Simulation summary

F4INO (I4cm, tetragonal), external pressure of 1 GPa | AK13 (remark: doubtful) | hole mass (harmonic mean over directions) 7.648 m_e
C18H15NO2 (P2_1, monoclinic), external pressure of 1.5 GPa | r2SCAN+D4 | hole mass (harmonic mean over directions) 4.736 m_e